Calculated properties

At the r2SCAN molecular dynamics level, the recoil ejection of H from the surface of surface obtained by adding 7.1 H atoms per nm² to bare W(110) (one trajectory with 3.254 eV imparted along the outward normal to the topmost atom, H, held to the surface by 3 H-W bonds, 0.85 nm² surface cell at 0 K) shows a kinetic energy of the H along the normal (at 2.22 fs) of 2.69 eV, a kinetic energy of the H along the normal (at 4.83 fs) of 1.63 eV, a kinetic energy of the H along the normal (at 8.44 fs) of 0.69 eV, a kinetic energy of the H along the normal (at 12.9 fs) of 0.34 eV and a kinetic energy of the H along the normal (at 20.33 fs) of 0.17 eV.
At the r2SCAN molecular dynamics level, the recoil ejection of H from the surface of Si(100)-(2×1), with one H on each dimer atom (kick 50° from the outward normal at a random open azimuth to the H atom, which has 1 H-Si bond to the surface and is outermost, 1.18 nm² cell at 0 K, one trajectory after a recoil of 4.711 eV) shows a kinetic energy of the H along the normal (at 3.23 fs) of 0.87 eV, a kinetic energy of the H along the normal (at 8.68 fs) of 0.22 eV, a kinetic energy of the H along the normal (at 17.24 fs) of 0.14 eV, a kinetic energy of the H along the normal (at 28.52 fs) of 0.08 eV, a kinetic energy of the H along the normal (at 41.24 fs) of 0.07 eV and a kinetic energy of the H along the normal (at 55.23 fs) of 0.06 eV.
According to r2SCAN molecular dynamics, the recoil ejection of H from the surface of surface obtained by adding 9.1 H atoms per nm² to bare Cu(111) (one trajectory with 2.72 eV imparted along the outward normal to the topmost atom, H, held to the surface by 3 H-Cu bonds, 0.66 nm² surface cell at 0 K) has a kinetic energy of the H along the normal (at 2.44 fs) of 2.18 eV, a kinetic energy of the H along the normal (at 5.41 fs) of 1.16 eV, a kinetic energy of the H along the normal (at 9.9 fs) of 0.43 eV and a kinetic energy of the H along the normal (at 15.67 fs) of 0.21 eV.